Simulation summary

| crystal | case | functional | remark | adsorbed-product state energy with respect to the isolated reactants [eV] |
|---|---|---|---|---|
| amorphous HfO2 with 6.7 F per nm² | reaction HfCl4 → HfCl3* + Cl* at a full inhibitor layer of aniline (bound by aniline → aniline*; 3.3 per nm²), less one molecule per cell,, 1.19 nm² cell | rev-vdW-DF2//r2SCAN+rVV10 | not checked against measurements; in the adsorbed product the ligand only bridges to the surface; one patch of a glass that a learned potential made; the slab has a lower form | -1.49 |